Calculated properties

When LaAgN (space group P4/nmm) is calculated with mBEEF, the energy of formation is -0.8 eV/atom.
We ran GGA-PBEsol on TiVSnS6 (space group R3) (remark: doubtful: it includes the strain energy of another functional's geometry) and found that its energy of formation is -0.8 eV/atom.
We ran BEEF-vdW on Hf3Pt (space group Cmcm) (remark: doubtful: it includes the strain energy of another functional's geometry) and found that its energy of formation is -0.5 eV/atom.
When Lu5CSe4 (space group I4/m) is calculated with r²SCAN+SOC, the energy of formation is -1.7 eV/atom.